* Rh2NiCuAl4 [Amm2]: DFT (LDA) density of states within about 0.2 eV of the Fermi level 0.384 states/eV per atom
* Y2TiNb3Ge4 [C222, #21]: DFT-PBEsol (remark: doubtful: the k-mesh, or the interpolation on it, may be too coarse) density of states within about 0.2 eV of the Fermi level 0.398 states/eV per atom
* ZrMnGe [I4/mmm], +2.25% uniaxial strain along [001], other dimensions held: SCAN density of states within about 0.2 eV of the Fermi level 0.750 states/eV per atom, spin polarisation near the Fermi level -33.59 %, largest spin moment on one atom 2.762 μB
* Fe8Sn [I4/mmm, #139]: DFT-PBEsol density of states within about 0.2 eV of the Fermi level 0.976 states/eV per atom, spin polarisation near the Fermi level -26.26 %, largest spin moment on one atom 2.287 μB
* Ru4CuAl3 [R-3m, #166]: DFT-r2SCAN density of states within about 0.2 eV of the Fermi level 0.963 states/eV per atom
* Pt2In3 [P-3m1, #164], -1% uniaxial strain along [11-20]: SOGGA density of states within about 0.2 eV of the Fermi level 0.249 states/eV per atom
* UPt2Sn [P63/mmc], +2.4% biaxial strain in the (0001) plane: PBEsol+SOC (remark: doubtful) density of states within about 0.2 eV of the Fermi level 1.734 states/eV per atom, largest spin moment on one atom 0.193 μB, largest orbital moment on one atom, in size 0.140 μB
* ZrWS3Se [Pm], +4.5% uniaxial strain along [001]: rev-vdW-DF2 density of states within about 0.2 eV of the Fermi level 0.618 states/eV per atom, energy relative to the unstrained cell 16.41 meV/atom, uniaxial stress, positive in tension 5.631 GPa
* Ca2Ir3As4 [P4mm, #99]: DFT-HSE06 density of states within about 0.2 eV of the Fermi level 0.264 states/eV per atom
* HfTaGe [I4/mmm]: DFT-PBEsol density of states within about 0.2 eV of the Fermi level 0.454 states/eV per atom, shear modulus (Hill average) 69.07 GPa, Young's modulus (Hill average) 182.3 GPa, elastic constant C11 213.1 GPa, elastic constant C12 182.6 GPa, elastic constant C13 98.11 GPa
* Y2Sc2O [P4/mmm, #123], at 8 GPa: rev-vdW-DF2 density of states within about 0.2 eV of the Fermi level 0.991 states/eV per atom
* Pt4Cu3 [R3], -1.5% uniaxial strain along [1-100], other dimensions held: DFT-PBEsol density of states within about 0.2 eV of the Fermi level 0.798 states/eV per atom, energy relative to the unstrained cell 4.458 meV/atom, uniaxial stress, positive in tension -5.650 GPa